Calculated properties

- InGaZnO4 (amorphous, low density, 5.24 g/cm³), O atom (bonded to 1 Ga and 2 Zn; 3.36 Å from the defect) at an O vacancy holding two H (charge +2; as one H on metal and a hydroxyl; the missing O was bonded to 2 Ga and 1 Zn; nearest metals Ga at 1.7 Å, Ga at 1.9 Å, In at 4.0 Å, Ga at 4.0 Å and Zn at 4.2 Å): LAK on r²SCAN geometries (remark: such values missed their lab check; a learned potential made the glass) ¹⁷O QCC (C_Q) 3.91 MHz